Simulation summary

DD-PBE0 on HSE06 geometries gives the v_Ga–Sn_Ga center in wurtzite GaN (charge +1, spin 3/2, about Cs symmetry, nucleus: Ga with 4 N at 1.93 to 1.95 Å, 1.93 Å from the atom with the most spin, mean of 2 alike, the higher in isotropic coupling's size of 2 such) (remark: the ground state is unsure; the isotropic part lacks core polarization) a ⁶⁹Ga isotropic hyperfine coupling of -33.7 MHz and a ⁶⁹Ga anisotropic hyperfine parameter b (A∥ = a + 2b) of -0.35 MHz.